When MgYIr2Ga2 [P-3m1, #164] ((0001) in-plane biaxial strain of +2%, no out-of-plane cell relaxation) is calculated with MACE-MPA-0 (machine-learned potential) (remark: without LO-TO splitting), the maximum zone-center phonon frequency (no LO-TO splitting) is 252 cm^-1.
We ran LDA on ordered Sn0.5Si0.25Ge0.25O2 [I-4m2, #119] (remark: without LO-TO splitting) and found that its maximum zone-center phonon frequency (no LO-TO splitting) is 966 cm^-1.
When Ga5N4P [R3m, #160] is calculated with PBEsol (remark: without LO-TO splitting), the maximum zone-center phonon frequency (no LO-TO splitting) is 655 cm^-1.
When Cd3SnS2Te2 [P3m1, #156] (under 6 GPa) is calculated with PET-OMat-S (machine-learned potential) (remark: without LO-TO splitting), the maximum zone-center phonon frequency (no LO-TO splitting) is 285 cm^-1.
We ran PBEsol on ordered SrRu2GeAs0.5P0.5 [Amm2, #38] ((100) in-plane biaxial strain of -1%) (remark: without LO-TO splitting) and found that its maximum zone-center phonon frequency (no LO-TO splitting) is 386 cm^-1.
When In5Al3P8 [Cm] is calculated with PBEsol (remark: without LO-TO splitting), the maximum zone-center phonon frequency (no LO-TO splitting) is 429 cm^-1.
When silver hexathiohypodiphosphate (Ag2PS3) [Imm2, #44] (using the Ag2AsS3 cell parameters) is calculated with MACE-MPA-0 (machine-learned potential) (remark: without LO-TO splitting), the maximum zone-center phonon frequency (no LO-TO splitting) is 419 cm^-1.
We ran PET-OMat-S (machine-learned potential) on dititanium nitride (Ti2N) [R-3m, #166] (using the Mo2N cell parameters) (remark: without LO-TO splitting) and found that its maximum zone-center phonon frequency (no LO-TO splitting) is 633 cm^-1.
When Hf2SiO [P63/mmc] (+0.5% biaxial strain in the (0001) plane) is calculated with HSE06 (remark: without LO-TO splitting), the maximum zone-center phonon frequency (no LO-TO splitting) is 460 cm^-1.
When ordered SnS0.25Se0.25Te0.5 [R-3m, #166] (under 3 GPa) is calculated with LDA (remark: without LO-TO splitting), the maximum zone-center phonon frequency (no LO-TO splitting) is 206 cm^-1.
We ran PBEsol on SiF3 [Fm-3m] (remark: without LO-TO splitting) and found that its maximum zone-center phonon frequency (no LO-TO splitting) is 651 cm^-1.
We ran r2SCAN on ordered In0.5Al0.5P0.5As0.5 [P3m1, #156] (under 2 GPa) (remark: without LO-TO splitting) and found that its maximum zone-center phonon frequency (no LO-TO splitting) is 427 cm^-1.
When SrVF6 [R-3m] is calculated with r2SCAN (remark: doubtful: the cells may differ in a second way, such as a distortion that only some of them made, so their differences needn't come from the stated change; without LO-TO splitting), the maximum zone-center phonon frequency (no LO-TO splitting) is 641 cm^-1.
When SrCd4 [I4/mmm] (on the lattice of SrIn4) is calculated with PET-MAD-S 1.6 (machine-learned potential) (remark: without LO-TO splitting), the maximum zone-center phonon frequency (no LO-TO splitting) is 123 cm^-1.
When HfSi2C3 [Pmm2, #25] is calculated with r2SCAN (remark: without LO-TO splitting), the maximum zone-center phonon frequency (no LO-TO splitting) is 831 cm^-1.
When ordered Mg0.25Hg0.5Zn0.25Te [P3m1, #156] (shear strain of +3.38% between the [11-20] and [0001] directions) is calculated with PET-OMat-S (machine-learned potential) (remark: without LO-TO splitting), the maximum zone-center phonon frequency (no LO-TO splitting) is 248 cm^-1.
We ran GFN1-xTB (tight binding) on AlGa3P2As2 [P3m1] (at 4 GPa) (remark: without LO-TO splitting) and found that its maximum zone-center phonon frequency (no LO-TO splitting) is 412 cm^-1.
We ran r2SCAN on tetragonal YNbO4 [I41/a] (+2.4% biaxial strain in the (001) plane) (remark: without LO-TO splitting) and found that its maximum zone-center phonon frequency (no LO-TO splitting) is 784 cm^-1. Measurements on unstrained YNbO4 (M fergusonite (monoclinic), C2/c) find a highest zone-centre phonon of 815 cm⁻¹ (powder, Raman-active modes only, Raman spectroscopy).
We ran MACE-MPA-0+D3(BJ) (machine-learned potential) on SrLa2TiO6 [C2/m, #12] (remark: without LO-TO splitting) and found that its maximum zone-center phonon frequency (no LO-TO splitting) is 667 cm^-1.
When SrMgSn [Pnma, #62] is calculated with PET-OMAD-S (machine-learned potential) (remark: without LO-TO splitting), the maximum zone-center phonon frequency (no LO-TO splitting) is 227 cm^-1.
When BeCdSi2As4 [I-4, #82] (-1.5% [001] uniaxial strain) is calculated with r2SCAN (remark: without LO-TO splitting), the maximum zone-center phonon frequency (no LO-TO splitting) is 471 cm^-1.
When NbMn4Cd [F-43m, #216] is calculated with MACE-MPA-0 (machine-learned potential) (remark: without LO-TO splitting), the maximum zone-center phonon frequency (no LO-TO splitting) is 207 cm^-1.
When FeRu3Ga12 [Amm2, #38] ((001) in-plane biaxial strain of +3.6%, no out-of-plane cell relaxation) is calculated with PBEsol (remark: without LO-TO splitting), the maximum zone-center phonon frequency (no LO-TO splitting) is 313 cm^-1.
We ran PBEsol on Ga3BN2P2 [P-4m2] (remark: without LO-TO splitting) and found that its maximum zone-center phonon frequency (no LO-TO splitting) is 710 cm^-1.
When ordered HgSe0.75Te0.25 [R3m, #160] ((11-20) in-plane biaxial strain of +2.4%, no out-of-plane cell relaxation) is calculated with Stillinger-Weber (force field) (remark: without LO-TO splitting), the maximum zone-center phonon frequency (no LO-TO splitting) is 203 cm^-1.
We ran r2SCAN on BAlAs2 [Pmm2, #25] ((001) in-plane biaxial strain of +1.5%) (remark: without LO-TO splitting) and found that its maximum zone-center phonon frequency (no LO-TO splitting) is 615 cm^-1.
When pyrochlore lutetium titanate is calculated with r2SCAN+D3(BJ)-ATM (remark: without LO-TO splitting), the maximum zone-center phonon frequency (no LO-TO splitting) is 808 cm^-1.
We ran SevenNet-l3i5 (machine-learned potential) on TiMo2SiC4 [P3m1] (remark: doubtful: it relaxed to a cell whose proportions differ from the given one's by over 8%; without LO-TO splitting) and found that its maximum zone-center phonon frequency (no LO-TO splitting) is 840 cm^-1.
We ran PET-OMAD-S (machine-learned potential) on Sr2PdPtGe6 [Amm2, #38] (remark: without LO-TO splitting) and found that its maximum zone-center phonon frequency (no LO-TO splitting) is 236 cm^-1.
When KCuTe [P63/mmc] is calculated with r2SCAN (remark: without LO-TO splitting), the maximum zone-center phonon frequency (no LO-TO splitting) is 180 cm^-1.
We ran PBEsol on NbRh3 [Pm-3m] (-3% biaxial strain in the (111) plane) (remark: without LO-TO splitting) and found that its maximum zone-center phonon frequency (no LO-TO splitting) is 276 cm^-1.
We ran MACE-MPA-0 (machine-learned potential) on Cu3In2Ge [P6/mmm, #191] (using the Ni3In2Ge cell parameters) (remark: without LO-TO splitting) and found that its maximum zone-center phonon frequency (no LO-TO splitting) is 270 cm^-1.